crystal & symmetry & method & remark & result \\
\hline
ZnCdAc4O8 & Cmmm & PBEsol & doubtful: it relaxed to a cell whose proportions differ from the given one's by over 8% & hole effective mass (harmonic mean over directions) 0.640 mₑ; ΔE_mix vs. I4/mmm ZnAc2O4 and I4/mmm CdAc2O4 -1.580 meV atom⁻¹ \\
SbAsN2O2 & P1 & mBJ & doubtful & hole effective mass (harmonic mean over directions) 2.748 mₑ \\